DFT results

F on O's site in amorphous In-Ga-Zn oxide (In:Ga:Zn = 1:1:4), at an O site originally bonded to Zn at 1.91 Å, Zn at 1.95 Å, Zn at 1.96 Å, In at 2.18 Å, Fermi level at the conduction band minimum, against ½F2 and ½O2 by HSE06 (relaxed in HSE06) (remark: a learned potential made the glass; not checked against measurements; one site in one model) -> defect formation energy, q = +1 -0.91 eV
SiH<sub>3</sub> on Ir(111) precovered with 0.25 ML O in fcc sites, (2×2) cell, intact molecule, surface coverage 0.98 nm^-2 by r2SCAN+rVV10 (remark: not checked against measurements; at best metastable, as a reacted form is lower in r2SCAN+rVV10) -> adsorption energy (negative if bound) -2.87 eV
dissociative electron capture by Cu(O<sub>2</sub>CH) to form Cu + O<sub>2</sub>CH⁻ in the gas phase by ωB97M-V//ωB97X-D3(BJ) (remark: not checked against measurements) -> thermochemical onset at 0 K 0.19 eV
dissociation of adsorbed Si<sub>2</sub>H<sub>6</sub> into SiH<sub>3</sub>SiH<sub>2</sub>* and H* on Si-terminated NiSi<sub>2</sub>(111) by harmonic transition-state theory on optB88-vdW//rev-vdW-DF2 (remark: the same calculation in rev-vdW-DF2 missed its lab check on barriers) -> log10 of the forward rate constant in s⁻¹ at 200 °C 6.5, log10 of the forward rate constant in s⁻¹ at 300 °C 7.5, log10 of the forward rate constant in s⁻¹ at 400 °C 8.1, log₁₀(k_−1/s⁻¹), reverse step, per site with θ = 1 for each reacting adsorbate, T = 300 °C 1.6, log₁₀ of the surface reaction probability per collision from the gas phase at 300 °C -4.1
MoO<sub>2</sub>Br<sub>2</sub>···HOSiH<sub>2</sub>OSiH<sub>2</sub>OH reactant complex on the gas-phase pathway to MoO<sub>2</sub>(OSiH<sub>2</sub>OSiH<sub>2</sub>OH)Br + HBr, singlet; second reactant: a molecular model of a pair of neighbouring silanols; surface modeled: silica by ωB97X-D3(BJ) -> entropy change from the isolated reactants at 298 K and 1 bar -213.5 J/(mol K), length of the additional Mo-O bond between the two reactants 2.40 Å, Mayer bond index of the additional Mo–O bond joining the two reactants 0.22, Hirshfeld group charge Q of the atoms originating from the first reactant -0.14 e
gas-phase reaction BMe(OMe)2 → BMe(OMe) + OMe by PBE0-D3(BJ) -> B-O bond length to the leaving ligand in the reactant 1.367 Å, total Wiberg-Mayer bond order to the leaving ligand 1.11, inverse compliance constant of the breaking bond 589 N/m, QTAIM charge of the leaving ligand in the reactant -0.79 e, electronic bond dissociation energy without fragment relaxation 565 kJ/mol
wurtzite GaN (P63mc), interstitial N next to interstitial N, charge +1, spin 1/2, about C1 symmetry, nucleus: Ga with 4 N at 1.93 to 1.95 Å, 2.85 Å from the atom with the most spin by r2SCAN on HSE06 geometries (remark: the isotropic part lacks core polarization; in a test radical the isotropic part was over 25% off the all-electron value) -> A<sub>iso</sub>(⁶⁹Ga) 100 MHz, Ga-69 dipolar hyperfine constant A<sub>dip</sub> (A∥ = A<sub>iso</sub> + 2A_dip) 6.96 MHz
Cu(111) (clean surface), reaction Ru(tmm)(CO)3 → Ru(CO)3* + tmm* (Ru(tmm)(CO)3 = tricarbonyl(trimethylenemethane)ruthenium) at a full inhibitor layer of aniline (bound by aniline → C6H6N* + ½ H2; 5.4 per nm²), less one molecule per cell,, surface cell area 1.48 nm², p = 10 Pa by transition-state theory on optB88-vdW//r2SCAN+rVV10 (remark: not checked against measurements; the top may be a constrained point on the way into the layer; with estimated vibrations) -> Arrhenius activation energy of the reaction from the adsorbed state at 250 °C 2.94 eV, base-10 logarithm of the unimolecular rate constant from the adsorbed state in s⁻¹ at 250 °C -15.0, log10 of the back-reaction rate constant in s⁻¹ at 250 °C 4.9, log₁₀ of the forward reaction rate per surface site (s⁻¹) at 250 °C, back reaction ignored -23.4
gaseous TeCl(OMe), name: chloro(methoxo)tellurium by CCSD(T)//ωB97X-D3(BJ) (remark: not checked against measurements) -> vertical ionization energy 8.55 eV, adiabatic IE 8.35 eV, vertical electron affinity 0.40 eV, adiabatic electron affinity E<sub>ea</sub> 1.89 eV, VDE of the anion 3.28 eV
gaseous La(SMe)3⁺, doublet, cation of: tris(methanethiolato)lanthanum by ωB97X-D3(BJ) -> length of the shortest bond between central La and ligand S 2.584 Å, longest La–S distance from the central atom to a ligand 2.736 Å, min ∠S-La-S 62 deg, max. bond angle S-La-S 109 deg
Si-terminated Mo<sub>3</sub>Si(110) with an adlayer of (CH<sub>3</sub>)<sub>3</sub>CN, slab cell with a surface area of 1.35 nm² by rev-vdW-DF2 (remark: not checked against measurements) -> mean energy of formation per adspecies at a surface density of 0.7 nm⁻², relative to CH<sub>4</sub>(g), NH<sub>3</sub>(g) and H<sub>2</sub>(g) 1.81 eV, mean energy of formation per adspecies at a surface density of 1.5 nm⁻², relative to CH<sub>4</sub>(g), NH<sub>3</sub>(g) and H<sub>2</sub>(g) 1.80 eV, mean energy of formation per adspecies at a surface density of 2.2 nm⁻², relative to CH<sub>4</sub>(g), NH<sub>3</sub>(g) and H<sub>2</sub>(g) 1.80 eV, mean energy of formation per adspecies at a surface density of 3.0 nm⁻², relative to CH<sub>4</sub>(g), NH<sub>3</sub>(g) and H<sub>2</sub>(g) 1.95 eV, mean energy of formation per adspecies at a surface density of 3.7 nm⁻², relative to CH<sub>4</sub>(g), NH<sub>3</sub>(g) and H<sub>2</sub>(g) 2.42 eV
N_O in the TaN(001)/a-HfO<sub>2</sub>/TaN(001) stack with 4.8 excess O per nm², distance to the outermost electrode plane 2.1 Å, interface 1, neighbours: 2 Hf, 1 Ta, sheet density 8.0×10¹³ cm⁻² by HSE06 (remark: one site in one model; includes a wider rearrangement of the stack; only its sign was checked against measurements) -> shift in electron barrier height (positive if the EWF increases) 0.06 eV
H2O adsorbed on fluorinated anatase TiO2(001), with 4.7 terminal F per nm², intact molecule, surface coverage 0.78 nm^-2 by r2SCAN+rVV10 (remark: the real surface's reconstruction is left out) -> d<sub>min</sub>(O_ads-Ti_surf) 2.13 Å, length of the shortest O-H···F H-bond, measured from the adsorbate H atom to the acceptor 1.97 Å, largest change in O–H bond distance upon adsorption 0.018 Å
low-density non-crystalline InGaZnO<sub>4</sub> (mass density 5.53 g/cm³), Zn atom (bonded to 4 O at 1.89 to 2.06 Å), quenched sample no. 1, free of defects by HSE06 on r2SCAN geometries (remark: such values missed their lab check; a learned potential made the glass) -> ⁶⁷Zn quadrupolar coupling constant C_Q -24.1 MHz
vacant O site near the boundary between non-crystalline HfO<sub>2</sub> and non-crystalline SiO<sub>2</sub>, 0.8 Å into the amorphous SiO2 from interface 1, total charge +2, reaction: H in the O vacancy + H on a nearby anion → the vacancy + H2 by r²SCAN (remark: one path at one site in one model; an end point may not be fully relaxed; may include a change elsewhere in the stack; more than one step, with one saddle converged; the path dips below its start; the reactants have a lower arrangement; the products have a lower arrangement; only H's modes are counted; not checked against measurements) -> ZPE correction to the forward barrier (H) -0.148 eV, zero-point correction to the forward migration or reaction barrier for ²H -0.105 eV, ZPE correction to the reverse activation energy (H) 0.046 eV, zero-point vibrational energy correction to the reverse activation barrier, deuterium isotope 0.033 eV, ΔE<sub>ZPE</sub> (reaction, H) -0.194 eV, ΔZPE of reaction for D -0.137 eV
single Mo atom adsorbed on Nb(100) by transition-state theory on RPBE with r2SCAN+rVV10's prefactor (remark: the same calculation in r2SCAN+rVV10 missed its lab check on barriers; the saddle is unconfirmed) -> per-path rate constant for hopping in the lowest-barrier direction at 25 °C 6.2e-09 s⁻¹, per-path rate constant for hopping in the lowest-barrier direction at 100 °C 9.8e-05 s⁻¹, per-path rate constant for hopping in the lowest-barrier direction at 250 °C 6.0 s⁻¹, per-path rate constant for hopping in the lowest-barrier direction at 400 °C 2700 s⁻¹
quartz (silicon(IV) oxide) (P3<sub>2</sub>21), zirconium-phosphorus pair (Zr<sub>Si</sub>–P<sub>Si</sub>), charge +1, C1 symmetry, atom: the defect's P, with 4 O as neighbours by HSE06 at r2SCAN's lattice -> highest single-atom vibrational wavenumber with all other atoms frozen 805 cm-1
monoclinic gallium sesquioxide, hydrogen-vacancy pair (H<sub>i</sub>–Vac<sub>Ga</sub>), minimum-energy configuration at every charge state by r²SCAN (remark: not checked against measurements) -> Ω<sub>rel</sub> for q = -1 with E<sub>F</sub> at the valence-band maximum -3.0 Å³, relaxation volume in charge state -1 with the Fermi level at the conduction band minimum -10.3 Å³
subsurface interstitial H under the Si-terminated C54-TiSi2(111) surface, axes a < b < c, the most weakly bound atom of an adsorbed layer of 10.3 H atoms/nm² (7 per cell), with the others left on the surface, most stable site up to 2.15 Å deep by RPBE on rescaled rev-vdW-DF2 geometries (remark: the same calculation in rev-vdW-DF2 missed its lab check on pure metals; the clean surface is partly reconstructed; the layer reconstructs the surface, and other reconstructions may be lower) -> energy with respect to surface-adsorbed H 0.64 eV
amorphous HfO<sub>2</sub> film on amorphous InGa<sub>3</sub>Zn<sub>2</sub>O<sub>8</sub>, O atom (bonded to 1 Ga at 1.84 Å, 2 Zn at 2.00 to 2.05 Å and 1 In at 2.16 Å; 3.6 Å into the amorphous InGa3Zn2O8 from the interface) in a stack by r2SCAN ΔSCF on HSE06 geometries (remark: atoms' shifts narrowly missed their lab check; one small model of the interface) -> O 1s core-level shift with respect to the mean binding energy in the a-InGa<sub>3</sub>Zn<sub>2</sub>O<sub>8</sub> interior -0.36 eV
Co(0001) (clean surface), reaction [C6H17N2Si]* + CoCp2 → C5H5* + [C6H17N2Si]Co(C5H5)* (CoCp2 = bis(cyclopentadienyl)cobalt) at a full inhibitor layer of bis(dimethylamino)dimethylsilane (bound by SiMe2(NMe2)2 → SiC6H17N2* + ½ H2; 0.7 per nm²), surface cell area 1.47 nm², p = 10 Pa by transition-state theory on r2SCAN+rVV10 (remark: not checked against measurements; with estimated vibrations) -> log10(A / s⁻¹) for the reaction from the adsorbed state at 250 °C 11.2, base-10 logarithm of the unimolecular rate constant from the adsorbed state in s⁻¹ at 250 °C 0.4
amorphous HfO2 with 6.7 OH per nm², reaction O-H* + MoO2Cl2 → O-MoO2Cl* + HCl at a full inhibitor layer of butanethiol (bound by BuSH + OH* → C4H9S* + H2O; 3.3 per nm²), less one molecule per cell,, 1.19 nm² cell, gas at 10 Pa by transition-state theory on r2SCAN+rVV10 (remark: not checked against measurements; one patch of a glass that a learned potential made; with estimated vibrations) -> log10 of the net turnover frequency in s⁻¹ at 250 °C, neglecting competing reactions 4.2, log10 of the net turnover frequency in s⁻¹ at 400 °C, neglecting competing reactions 3.7, log10 of the net turnover frequency in s⁻¹ at 550 °C, neglecting competing reactions 2.9
the aqueous equilibrium [SnCl2(OH)4]²⁻ + Cl⁻ + H⁺ ⇌ [SnCl3(OH)3]²⁻ + H2O by r2SCAN-D4/SMD//B3LYP-D4 with 12 explicit outer waters (remark: not checked against measurements, and ωB97M-V/SMD's mean absolute error on binding constants is 1.8 log units) -> logarithm of the equilibrium constant (log_10 K) at 25 °C 1.9
gaseous AsEt2, name: diethylarsenic by ωB97X-D3(BJ) -> ZPE correction 3.572 eV